Formula & Symmetry & Method & Remark & Highest phonon wavenumber at q = 0 (without LO–TO splitting) [cm⁻¹] \\
\hline
monoclinic Co$_6$Pd & C2/m & MEAM (force field) & without LO-TO splitting & 334 \\
Cd2AsBr & P3m1 & DFT (PBEsol) & without LO-TO splitting & 151 \\
tetragonal AgCuAl & I4mm & MACE-MPA-0 (machine-learned potential) & without LO-TO splitting & 230 \\
trigonal HfTi$_2$N$_3$ & P$\bar{3}$m1 & DFT (PBE) & without LO-TO splitting & 550 \\
Al3P2As & Pmn21 & PET-OMAD-S (machine-learned potential) & without LO-TO splitting & 446 \\
monoclinic Ba$_2$Bi$_2$O$_2$Se$_3$ & C2/m & DFT (PBEsol) & without LO-TO splitting & 526 \\
rhombohedral Sn$_3$S$_5$Se & R3 & PET-OMat-S+D3(BJ) (machine-learned potential) & without LO-TO splitting & 326 \\
orthorhombic Mn$_3$S$_2$Se & Immm & PET-OMat-S (machine-learned potential) & without LO-TO splitting & 255 \\
HfPtSi2 & Pmc21 & DFT (PBEsol) & without LO-TO splitting & 363 \\
monoclinic ordered Sb$_2$Se$_{0.5}$Te$_{2.5}$ & P2/m & PET-OMat-S+D3(BJ) (machine-learned potential) & without LO-TO splitting & 172 \\
tetragonal CuBi$_2$ & I4/mcm & SevenNet-l3i5 (machine-learned potential) & without LO-TO splitting & 92 \\
monoclinic PbGe$_5$ & C2/m & PET-OMat-S (machine-learned potential) & without LO-TO splitting & 263 \\
orthorhombic ordered Hf$_{0.5}$Ti$_{0.5}$N & Pmmn & PET-OMAD-S (machine-learned potential) & without LO-TO splitting & 580 \\
InGa2Sb3 & Cm & SevenNet-0 (machine-learned potential) & without LO-TO splitting & 176 \\
rhombohedral In$_5$Sb$_4$Bi & R3m & SevenNet-l3i5 (machine-learned potential) & without LO-TO splitting & 152 \\
monoclinic In$_2$Hf$_2$O$_7$ & C2/m & DFT (PBEsol) & without LO-TO splitting & 910 \\